Sr5Al9 (R-3m, rhombohedral) (relaxed using the r2SCAN functional) was studied in LAK + Boltzmann transport with a constant mean free path (remark: the same calculation in r2SCAN missed its lab check; so anisotropic that a polycrystal's value can lie far from the mean), where its apparent carrier conc. n_Hall at 295 K (from magnitude of avg. RH) equals 0.992 ×10²² cm⁻³ and its carrier Hall mobility normalised to a mean free path of 1 nm at 295 K equals 2.35 cm² V⁻¹ s⁻¹.

a single Mo adatom on one layer of pseudomorphic Pd on Ru(0001) was studied in r2SCAN+rVV10 (remark: not checked against measurements; functionals disagree on its spin; the added element's arrangement is assumed), where its hopping diffusion barrier E_hop along the lowest-barrier direction equals 0.060 eV.

the elementary step O2* → 2 O* on CoAl(110) with mixed Al/Co termination was studied in RPBE//rev-vdW-DF2 (remark: not checked against measurements), where its ΔEr (each adsorbed species calculated separately) equals -3.93 eV.

SiCl2OH* → SiClOH* + Cl* on the Mo/Si-terminated (110) surface of tetragonal MoSi2 was studied in rev-vdW-DF2 (remark: not checked against measurements), where its ΔEr (each adsorbed species calculated separately) equals -0.05 eV.

the aqueous cleavage of the Si-N bond of Si(NH2)3-N(SiH3)2 (a cluster model of silicon nitride) by OH⁻ (3 further explicit waters, etchant at 1 mol/L, associative path) was studied in r2SCAN-D4/SMD//B3LYP-D4 (remark: this method missed its lab check; the change with temperature is unreliable; ωB97M-V's Si-N barriers are far below those from measured etch rates), where its decadic logarithm of the Eyring–Polanyi rate per bond in s⁻¹ at 80 °C with etchant at 1 mol dm⁻³ equals 2.6.

HfI4 adsorbed on a full inhibitor layer of aniline (bound by aniline → C6H6N* + ½ H2; 2.0 per nm²) on clean W(110) (in-plane cell area 1.48 nm²) was studied in r2SCAN+rVV10 (remark: not checked against measurements; the inhibitors move aside, over an unknown barrier), where its energy change on adsorption of the intact molecule (negative if bound) equals -3.42 eV.

Within r2SCAN + Landauer transport, the Σ41 (443)[1-10] symmetric tilt grain boundary in fcc Al (remark: this method missed its lab check) is found to have a specific resistance of 0.331 fΩ m², a mean electron reflectivity of 31.5 % and a Landauer G/A of 0.9536 ×10¹⁵ S/m².

A Co substitutional (Co_Si) in Si (N↑ − N↓ equivalent to 1 μB at q = 0 and 2 μB at q = -1) was studied in r2SCAN + one-dimensional multiphonon theory with HSE06 coupling (remark: may be a broken-symmetry spin state; the carrier changes its orbital on the way; from an extrapolated curve; other routes probably dominate; such values missed their lab check badly, and real capture can be far faster), where its direct multiphonon-emission cross section for conduction-band electron capture at 300 K, q = 0 equals 6.1e-17 cm².

Within DD-r2SCAN, an O monovacancy (V_O) in monoclinic HfO2 (O site with Hf coordination number 4 and average bond distance 2.20 Å, supercell moment 1 μB for charge -1, 2 μB for charge -2) (remark: the spin is unsure) is found to have a ΔQ in the one-dimensional configuration coordinate diagram (-1/-2) of 2.33 amu^½ Å and a maximum displacement of any atom between the q = -1 and q = -2 geometries of 0.17 Å.

gaseous Bi(OMe)3⁺ (doublet, cation of: trimethoxobismuth) was studied in ωB97X-D3(BJ), where its length of the shortest bond between central Bi and ligand O equals 1.980 Å, its maximum Bi–O distance (central atom to ligand) equals 2.375 Å, its smallest oxygen–bismuth–oxygen angle equals 87 degrees and its max. bond angle O-Bi-O equals 95 degrees.

Within DFT-PBEsol, Re on Co's site in fluorite-type CoSi2 (Fm-3m) (remark: not checked against measurements) is found to have a relaxation volume of 9.5 Å^3, a lowest (most negative or least positive) strain derivative of the formation energy among defect orientations, (001) biaxial tension of -181 meV/%, a largest (most positive or least negative) strain derivative of the formation energy among defect orientations, (001) biaxial tension of -45 meV/%, a rate of change of the formation energy with uniaxial-stress tensile strain along [100], lowest value over orientations of -56 meV/% and a strain derivative of the defect formation energy for uniaxial stress along [100] (tensile strain positive), maximum over defect orientations of 29 meV/%.

Within r2SCAN on r2SCAN+rVV10 geometries, a B atom (in B2H5; bonded to 4 H and B) of reacted B2H6 (split into B2H5 (on Ni and Si) and H (on Si)) on bare NiSi(010), in the setting Pnma, whose b is the shortest axis (coverage 0.89 per nm²) (remark: the thin slab distorts; the surface is metastable, as it has a lower form; other products may be lower) is found to have a ground-state q_Bader(B) of 1.80 e, a B Bader charge (core-hole state, incl. hole charge) of -0.18 e and a core-hole-induced increase in the adsorbate's Bader electron count (overestimates CT) of 0.83.

Within r2SCAN on r2SCAN+rVV10 geometries, one Ar atom in porous OSG low-k dielectric (SiCOH) with Si:CH3 = 3:2 (represented by Si27C18O45H54) (bottleneck geometry for a single cell: centre to nearest atom of the empty glass 3.16 Å, shortest guest–glass separation Ar···H 3.19 Å) (remark: not checked against measurements; the glass is a bond-switching model; the top is approximate, as no saddle converged) is found to have a gas permeation barrier, taken as the maximum insertion energy along the easiest path through the glass with respect to the free gas of -0.03 eV and a bottleneck energy of the easiest diffusion path through the glass, relative to the most stable site of 0.03 eV.

wurtzite AlN with Zr on 6.25% of the cation sites and compensating vacancies on 2.08% of the cation sites (stress-free, one quasi-random Al44Zr3N48 cell, uniform polarization reversal through the layered hexagonal structure) was studied in DFT (LDA) (remark: the same calculation in r2SCAN+rVV10 missed its lab check; real films switch at far lower fields), where its Ec (intrinsic, max. path slope, forward) equals 20.2 MV/cm and its intrinsic coercive field from max. dE/dP along the path, backward switching equals 20.2 MV/cm.

wurtzite Al0.67Sc0.33N with Zn on 2.08% of the cation sites and O on 2.08% of the anion sites (fully relaxed Al31Sc16ZnN47O supercell, one special quasi-random structure) was studied in DFT (r2SCAN) (remark: not checked against measurements), where its lattice constant a equals 3.269 Å and its lattice constant c equals 5.000 Å.

Within DFT (r2SCAN), an O atom (bonded to 1 In and 2 Ga; 3.11 Å from the defect) at an O vacancy (charge 0; the missing O was bonded to 1 In and 3 Ga; nearest metals In at 1.5 Å, Ga at 1.6 Å, Ga at 2.7 Å, Ga at 2.7 Å and Ga at 3.1 Å) in amorphous indium gallium oxide with an atomic In:Ga ratio of 1:1 (remark: not checked against measurements; a learned potential made the glass; includes a lasting rearrangement of the glass; with the core hole its sign may differ) is found to have an initial-state O 1s core-level binding energy shift relative to the O average in the defect-free film of 0.07 eV and an initial-state O 1s core-level binding energy shift relative to the same atom in the defect-free structure of -0.14 eV.

Diffusion of O-site Cl via O vacancies in monoclinic ZrO2 (path: the lowest for long-range travel within one plane, charge +1) was studied in hybrid DFT (HSE06) (remark: not checked against measurements), where its activation barrier for hopping equals 2.60 eV.

Within ωB97M-V//r2SCAN+rVV10, the reaction O-H* + (O)2Ti(OiPr)2* → (O)3Ti(OiPr)* + iPrOH (later ligand exchange; following O-H* + Ti(OiPr)4 → O-Ti(OiPr)3* + iPrOH and then O-H* + O-Ti(OiPr)3* → (O)2Ti(OiPr)2* + iPrOH; the grafted Ti is bonded to two O of the surface) on anatase TiO2(001) ALD starting surface with 4.7 terminal hydroxyls (OH) per nm² (in-plane supercell area 1.28 nm²) (remark: not checked against measurements; may be largely strain) is found to have an energy of reaction to the separated products of 1.02 eV, a reaction energy, final state = products on the surface before desorption of 0.37 eV and a desorption energy of the gas-phase product of 0.65 eV.

Within ωB97M-V//ωB97X-D3(BJ), the electron-induced heterolytic cleavage CrOF3 → CrF3⁺ + O⁻ in the gas phase (remark: not checked against measurements; unsure, as CCSD(T) disagrees) is found to have a 0 K thermochemical limit for the reaction of 13.38 eV.

Within r2SCAN+rVV10, one H2O molecule in amorphous SiBCN with 8 at.% H (Si28B24N54C8H10 model) (lowest-energy interstitial site of one cell, centre 1.93 Å from the nearest pristine host atom, shortest contact with the host H···N 1.58 Å, static configuration) (remark: the glass is a bond-switching model; for the intact gas, which may also react with the glass) is found to have a highest harmonic vibrational wavenumber of the guest in the rigid glass of 3510 cm⁻¹, a guest harm. vib. freq. (2nd highest, glass fixed) of 2360 cm⁻¹, a 3rd highest harmonic vibrational wavenumber of the guest in the rigid glass of 1410 cm⁻¹, a harmonic vibrational frequency of the guest's 4th highest mode with the glass atoms frozen of 1030 cm⁻¹, a harmonic vibrational frequency of the guest's 5th highest mode with the glass atoms frozen of 910 cm⁻¹ and a harmonic vibrational frequency of the guest's 6th highest mode with the glass atoms frozen of 570 cm⁻¹.

the gas-phase reaction cyclo[C(CH3)CH2CH2CHCHCH] → cyclo[C(CH2)CH2CHCHCHCH] + H2 was studied in r2SCAN+rVV10//PBE0-D3(BJ) (remark: not checked against measurements), where its ΔHr(T = 298 K) equals 115.1 kJ mol⁻¹.

Within ωB97M-V/SMD//B3LYP-D4, the aqueous cleavage of the Si-O bond of Si(OSiH3)2(OH)-OSiH3 (a cluster model of SiO2) by H2F3⁻ (3 further explicit waters, etchant at 1 mol/L, associative path) (remark: this method missed its lab check) is found to have an electronic energy of the reactant complex relative to the isolated reactants of -37.4 kJ mol⁻¹, an electronic energy of TS1 (Si–F bond formation and 2 H transfers) relative to the separated reactants of -33.2 kJ mol⁻¹, a ΔE_elec of the first intermediate (adduct) vs. separated reactants of -48.9 kJ mol⁻¹, an electronic energy of the second saddle point (H transfer) relative to the separated-reactant asymptote of -41.7 kJ mol⁻¹, an Eel(INT2, adduct) − Eel(separated reactants) of -40.9 kJ mol⁻¹ and a relative electronic energy of TS3 (Si-O scission, separated reactants set to zero) of -37.6 kJ mol⁻¹.

One Cl2 molecule in amorphous SiOCN with 11 at.% H (Si40O40N18C10H14 model) was studied in rev-vdW-DF2 on r2SCAN+rVV10 geometries (remark: not checked against measurements; the glass is a bond-switching model; for the intact gas, which may also react with the glass; may be too low, as a cell with no path isn't counted), where its overall permeation barrier along the optimal minimum-energy path (MEP) through the glass, referenced to the isolated gas species (2-cell median) equals 0.55 eV and its energy barrier for diffusion along the easiest path through the glass (highest point minus lowest-energy site, median of 2 supercells) equals 1.09 eV.

HfCl4/NH-terminated TiN(111), NH filling the next N layer (non-dissociative adsorption, θ = 1.08 nm⁻²) was studied in r2SCAN+rVV10 (remark: an idealized termination), where its net Bader charge of the adsorbate equals -0.19 e and its adsorbate-induced work function change equals 3.31 eV.

Within hybrid DFT (HSE06), Cl replacing P (Cl_P) in GaP (remark: a further charge may be stable) is found to have a maximum stable charge state, q_max of 2 e.

Within DFT (r2SCAN), Hf3Cu4Ge2 (P-62m, hexagonal) (relaxed using the r2SCAN functional) is found to have a ρ₀λ product along a (constant mean free path approximation) of 28.4 ×10⁻¹⁶ Ω m², a ρλ along the c axis at constant λ of 30.0 ×10⁻¹⁶ Ω m² and a resistivity × mean free path (constant MFP, based on direction-averaged conductivity) of 28.9 ×10⁻¹⁶ Ω m².

the gas-phase dissociation MgMe(OH)⁻ → MgMe + OH⁻ was studied in ωB97M-V//ωB97X-D3(BJ) (remark: not checked against measurements), where its 0 K dissociation energy equals 3.12 eV.

the gas-phase reaction ZrCl3(NH2) → ZrCl2(NH2) + Cl was studied in ωB97M(2)//PBE0-D3(BJ) (remark: not checked against measurements), where its bond dissociation energy at 298 K (as an enthalpy) equals 479.1 kJ mol⁻¹.

C at the bcc Mo Σ9 (114)[1-10] symmetric tilt GB (areal solute density 1/0.84 nm⁻²) was studied in RPBE (remark: only its sign in r2SCAN was checked against measurements), where its Δ(2γ_int) per solute atom in the Rice-Wang model, solute at its most stable site on either fracture surface (negative = embrittling) equals 0.32 eV.

The reaction N-H* + WOCl4 → N-WOCl3* + HCl on amorphous Si3N4 surface with 4.3 NH2 nm⁻² and 4.3 NH nm⁻² (in-plane cell area 1.16 nm²) was studied in HSE06-D3(BJ)//r2SCAN+rVV10 (remark: not checked against measurements; its edge-sharing tetrahedra may be unusually reactive; one patch of a glass that a learned potential made; the slab has a lower form), where its reaction energy from the separated reactants to the adsorbed products equals -1.03 eV, its reaction energy to the fully separated products, referenced to the separated reactants equals -0.71 eV, its E(separated products) − E(separated reactants), with the surface annealed equals -0.88 eV and its E_des of the gaseous product equals 0.32 eV.

Within optB88-vdW//PBE0-D3(BJ), the gas-phase reaction Ir(cod)Cp → Ir(cod) + Cp (cod: 1,5-cyclooctadiene) (remark: not checked against measurements) is found to have a ΔHr(T = 298 K) of 427.2 kJ mol⁻¹.

solid Ru(C6H5O)(C5H5) (C6H5O has SMILES [O-]C=C1C=CC=C1) (molecular crystal, space group P212121, 4 formula units per primitive cell, hypothetical packing copied from the Fe analogue) was studied in r2SCAN-D4//rev-vdW-DF2 (remark: the same calculation in rev-vdW-DF2 missed its lab check on differences between like compounds; melting and decomposition are ignored; this method overstates metal-organics' vapor pressures, on average over tenfold), where its log10 of the 25 °C saturation vapor pressure in Pa equals 0.3, its log10 of the 50 °C saturation vapor pressure in Pa equals 1.5, its log10 of the 100 °C saturation vapor pressure in Pa equals 3.4, its log10 of the 150 °C saturation vapor pressure in Pa equals 4.9 and its sublimation temperature at 1 Torr vapor pressure equals 338 K.